First-principles data

| formula | space group | experiment | functional | E_f [eV/atom] |
|---|---|---|---|---|
| Ge3AsTe2 | R-3m | - | r2SCAN+rVV10 | -0.01 |
| cubic Laves phase LaRu2 | - | - | r2SCAN+rVV10 | -0.10 |
| BaRu2Sb2 | I4/mmm | - | GGA-PBEsol | -0.42 |
| WO2I2 | C2/c | - | r²SCAN | -1.35 |
| Rb2(N3)Cl | I4/mmm | - | r²SCAN | -0.83 |
| NaAu4Zn2 | I4/mmm | - | GGA-PBE | -0.27 |
| Li2Ru4RhIr | P3m1 | - | r²SCAN | -0.03 |
| cubic K2LiAlF6 | Fm-3m | - | r2SCAN+rVV10 | -3.54 |
| Tl2HgBr4 | Pbam | - | r2SCAN+rVV10 | -0.77 |
| rock-salt YN | Fm-3m | formation enthalpy -71.5 kcal/mol (fcc, 298 K) | r2SCAN+rVV10 | -2.04 |
| Sr2SnCl6 | P-62m | - | r2SCAN+rVV10 | -2.34 |
| AgHg3Te3I | Cm | - | HSE06+D3 | -0.20 |
| KNi2AlO6 | P-31m | - | GGA-PBEsol | -1.58 |
| 3C-AlN | - | AlN (P63mc): formation enthalpy -76.47 kcal/mol, or -1.658 eV/atom (single crystal, 298.15 K, direct nitridation calorimetry) | HSE | -1.49 |
| K2Ag2SnSe4 | C222 | - | r2SCAN+rVV10 | -0.72 |
| TlAs | P21/m | - | r²SCAN | -0.01 |